Calculated properties

SrCu2AlSi [Imm2, no. 44] by DFT-r2SCAN -> mean Bader charge on strontium atoms 1.34 e, mean Bader charge on copper atoms -0.65 e, mean Bader charge on aluminum atoms 1.33 e, mean Bader charge on silicon atoms -1.39 e
YZnAl [C2/m] by DFT-r2SCAN -> calculated E_gap 0.00 eV
YSc2Mg3 [P4/mmm, no. 123] by DFT-r2SCAN -> Y 4d orbital occupancy per atom 2.5, EF-referenced center of mass of the occupied Y 4d partial DOS -1.10 eV, Sc 3d orbital occupancy per atom 2.0, EF-referenced center of mass of the occupied Sc 3d partial DOS -0.88 eV
KFe(HPO3)2 [P6_3mc, no. 186] by r²SCAN+U -> magnetic moment per atom 0.00 Bohr magnetons per atom
Ba2CuAsP [Pmmn, no. 59] by r²SCAN+rVV10 -> ΔHf -1.00 eV per atom
K2LiZnBr5 [Cmc2_1, no. 36] by DFT-r2SCAN -> r2SCAN band gap without spin-orbit coupling 3.44 eV
FeCo2Ga4 [I4/mmm] by DFT-r2SCAN -> ΔHf -0.12 eV per atom
Mg17InAl11 [Cm, no. 8] by DFT-r2SCAN -> ρλ figure of merit along the worst transport axis 19.1 ×10⁻¹⁶ Ω m²
CuAgZn [P4/nmm, no. 129] by DFT-r2SCAN -> magnitude of the Zn quadrupole coupling constant 0.644 MHz, highest Zn NQR frequency 0.193 MHz
YMgPd2 [P4/mmm] by DFT-r2SCAN -> ΔHf -0.78 eV per atom
NaTlCeCl6 [P-31c] by r²SCAN+rVV10 -> me* (DOS) 41 mₑ, effective density of states for electrons at T = 300 K 6.6e+21 per cm³, splitting between the lowest and second-lowest conduction bands 0.00 eV, effective mass of holes 1.1 mₑ, hole density-of-states effective mass 1.1 mₑ, hole effective density of states (Nv) at 300 K 2.8e+19 per cm³
CoPdTe4 [C2/m, no. 12] by r²SCAN+rVV10 -> real dielectric function ε1(633 nm) -5.2, imaginary part of the dielectric constant at a wavelength of 633 nm 24